DFT results

formula & space group & system & method & remark & net magnetic moment [μB/atom] \\
\hline
hexagonal CrRh$_3$ & P$\bar{6}$m2 & (11$\bar{2}$0) surface plane, film thickness 6.6 Å & r²SCAN+rVV10 & doubtful & 0.45 \\
tetragonal FeCoPtNi & I$\bar{4}$m2 & (100) surface plane, film thickness 3.7 Å & r²SCAN & - & 1.66 \\
monoclinic Fe$_2$Ni$_5$ & C2/c & (001) surface plane, film thickness 12.7 Å & HSE12s & - & 1.61 \\
monoclinic Ni$_3$Cu & C2/m & (010) surface plane, film thickness 7.4 Å & GGA-PBEsol & - & 0.44 \\
rhombohedral Sr$_8$RuIrO$_{12}$ & R$\bar{3}$ & - & BLYP & - & 0.14 \\
orthorhombic Co$_4$Ni & Immm & (010) surface plane, film thickness 5.2 Å & GGA-PBEsol & - & 1.55 \\
monoclinic EuTiO$_3$Cl & C2/m & (100) surface plane, film thickness 9.3 Å & PBEsol+SOC & - & 0.99 \\
monoclinic Ru$_3$Co$_3$Ni$_2$Al$_4$ & P2/m & (100) surface plane, film thickness 6.1 Å & r²SCAN & - & 0.47 \\